Simulation summary

PBEsol+SOC predicts that Ga2NSb (P-4m2, tetragonal) has an electronic DOS in a window of about ±0.2 eV centered on the Fermi energy of 0.452 states/eV per atom and an average v_F of 6.301 10⁵ m/s.
revPBE+D3(BJ) predicts that AuBiPF (P3m1, trigonal) has an electronic DOS in a window of about ±0.2 eV centered on the Fermi energy of 0.511 states/eV per atom and an average v_F of 5.279 10⁵ m/s.
PBE predicts that Rb2Cu2Cl3Br3 (Cm) has an electronic DOS in a window of about ±0.2 eV centered on the Fermi energy of 0.673 states/eV per atom.
LAK gives InWO3 (Pm-3m, cubic) (-1.5% uniaxial strain along [001]) (remark: doubtful) an electronic DOS in a window of about ±0.2 eV centered on the Fermi energy of 0.238 states/eV per atom.
PBE predicts that TlGaAs2 (P4/mmm, tetragonal) (on the lattice of TlInAs2) has an electronic DOS in a window of about ±0.2 eV centered on the Fermi energy of 0.437 states/eV per atom and an average v_F of 8.143 10⁵ m/s.
r2SCAN gives Fe2Co3Ni3 (P4mm) an electronic DOS in a window of about ±0.2 eV centered on the Fermi energy of 0.594 states/eV per atom, a spin polarisation near the Fermi level of -58.21 % and a largest single-site spin moment (m_max) of 2.980 Bohr magnetons.
PBE predicts that Sb3AlPAs3 (Pm, monoclinic) has an electronic DOS in a window of about ±0.2 eV centered on the Fermi energy of 0.200 states/eV per atom.
BLYP predicts that Pd5NiGe3 (Amm2, orthorhombic) (-1.6% biaxial strain in the (001) plane) has an electronic DOS in a window of about ±0.2 eV centered on the Fermi energy of 0.236 states/eV per atom.